{"compound": "(10-10)-oriented V7Ti5 surface", "space_group": "P-3m1, #164", "system": "8.6 Å film", "method": "hybrid DFT (HSE06)", "density of electronic states g(E) within roughly 0.2 eV on either side of the Fermi level [states/eV per atom]": 0.871}
{"compound": "(010)-oriented IrWHf2O8 surface", "space_group": "Cmm2, #35", "system": "10.2 Å film", "method": "HISS", "density of electronic states g(E) within roughly 0.2 eV on either side of the Fermi level [states/eV per atom]": 0.157}
{"compound": "Co3Ga", "space_group": "I4/mmm", "system": "(100) surface, 7.2 Å film", "method": "hybrid DFT (HSE06)", "density of electronic states g(E) within roughly 0.2 eV on either side of the Fermi level [states/eV per atom]": 0.201, "spin polarization P close to the Fermi level [%]": 14.73, "maximum site-projected spin moment [μ_B]": 2.069}
{"compound": "(110)-oriented CuAuTiHf surface", "space_group": "P4mm, #99", "system": "11.6 Å film", "method": "DFT (r2SCAN)", "density of electronic states g(E) within roughly 0.2 eV on either side of the Fermi level [states/eV per atom]": 0.666}
{"compound": "(101)-oriented PdRhLa4 surface", "space_group": "P4/mcc, #124", "system": "7.1 Å film", "method": "WC", "density of electronic states g(E) within roughly 0.2 eV on either side of the Fermi level [states/eV per atom]": 1.290}
{"compound": "(100)-oriented Ga2Mg4Sr surface", "space_group": "Cmmm, #65", "system": "9.0 Å film", "method": "hybrid DFT (HSE06)", "remark": "doubtful", "density of electronic states g(E) within roughly 0.2 eV on either side of the Fermi level [states/eV per atom]": 0.386}
{"compound": "(100)-oriented AlMo surface", "space_group": "P4/nmm, #129", "system": "4.8 Å film", "method": "SOGGA", "density of electronic states g(E) within roughly 0.2 eV on either side of the Fermi level [states/eV per atom]": 0.847}
{"compound": "(11-20)-oriented MoNbN surface", "space_group": "P3m1, #156", "system": "7.7 Å film", "method": "DFT (r2SCAN)", "density of electronic states g(E) within roughly 0.2 eV on either side of the Fermi level [states/eV per atom]": 0.656}
{"compound": "AlMg4Ca5", "space_group": "P4/mmm, #123", "method": "MS0", "density of electronic states g(E) within roughly 0.2 eV on either side of the Fermi level [states/eV per atom]": 0.713}
{"compound": "(110)-oriented RuV2Ti surface", "space_group": "F-43m, #216", "system": "4.2 Å film", "method": "mTASK", "density of electronic states g(E) within roughly 0.2 eV on either side of the Fermi level [states/eV per atom]": 1.080}
{"compound": "(100)-oriented Pd3Mg2As2 surface", "space_group": "C2/m, #12", "system": "9.5 Å film", "method": "DFT (LDA)", "remark": "doubtful", "density of electronic states g(E) within roughly 0.2 eV on either side of the Fermi level [states/eV per atom]": 0.507}
{"compound": "HfSc4N5", "space_group": "Immm, #71", "method": "DFT (r2SCAN)", "density of electronic states g(E) within roughly 0.2 eV on either side of the Fermi level [states/eV per atom]": 0.137}
{"compound": "YScAu2Ga2", "system": "(11-20) film, about 9 Å thick", "method": "BEEF-vdW", "density of electronic states g(E) within roughly 0.2 eV on either side of the Fermi level [states/eV per atom]": 0.637}
{"compound": "(010)-oriented Ni3W4 surface", "space_group": "Cm, #8", "system": "4.0 Å film", "method": "r²SCAN+rVV10", "remark": "doubtful: the cell's symmetry or starting geometry may have kept it from a lower structure", "density of electronic states g(E) within roughly 0.2 eV on either side of the Fermi level [states/eV per atom]": 1.198}
{"compound": "NbScGe", "system": "(001) film, about 7 Å thick (on the ordered crystal's own axes), with Sb for the outermost Sc", "method": "DFT (r2SCAN)", "remark": "doubtful", "density of electronic states g(E) within roughly 0.2 eV on either side of the Fermi level [states/eV per atom]": 0.413}
{"compound": "NbMoS2Se2", "space_group": "Cm", "method": "TM", "density of electronic states g(E) within roughly 0.2 eV on either side of the Fermi level [states/eV per atom]": 0.551}
{"compound": "LaAg2Al2", "space_group": "P4/nmm", "system": "(100) surface, 8.8 Å film", "method": "hybrid DFT (HSE06)", "density of electronic states g(E) within roughly 0.2 eV on either side of the Fermi level [states/eV per atom]": 0.454}
{"compound": "Ni3Sb", "space_group": "Pm-3m", "system": "(111) surface, 8.5 Å film", "method": "DFT (r2SCAN)", "density of electronic states g(E) within roughly 0.2 eV on either side of the Fermi level [states/eV per atom]": 0.726}
{"compound": "(100)-oriented Zr5HfN5 surface", "space_group": "C2/m, #12", "system": "14.5 Å film", "method": "hybrid DFT (HSE06)", "density of electronic states g(E) within roughly 0.2 eV on either side of the Fermi level [states/eV per atom]": 0.342}
{"compound": "(100)-oriented Pd2La3Si2N3 surface", "space_group": "I4/mmm, #139", "system": "7.7 Å film", "method": "hybrid DFT (HSE06)", "density of electronic states g(E) within roughly 0.2 eV on either side of the Fermi level [states/eV per atom]": 0.389}
{"compound": "(11-20)-oriented Al4PtRu surface", "space_group": "R-3m, #166", "system": "4.1 Å film", "method": "DFT (r2SCAN)", "density of electronic states g(E) within roughly 0.2 eV on either side of the Fermi level [states/eV per atom]": 0.611}
{"compound": "(010)-oriented Mo3TaTi surface", "space_group": "Fmm2, #42", "system": "9.1 Å film", "method": "r²SCAN+SOC", "density of electronic states g(E) within roughly 0.2 eV on either side of the Fermi level [states/eV per atom]": 0.942}
{"compound": "(010)-oriented Ga5Ru6Ta surface", "space_group": "Cmmm, #65", "system": "6.4 Å film", "method": "rMS-RPBEl", "density of electronic states g(E) within roughly 0.2 eV on either side of the Fermi level [states/eV per atom]": 0.837}
{"compound": "(110)-oriented GaCuNiRh surface", "space_group": "F-43m, #216", "system": "4.1 Å film", "method": "EV93", "density of electronic states g(E) within roughly 0.2 eV on either side of the Fermi level [states/eV per atom]": 0.969}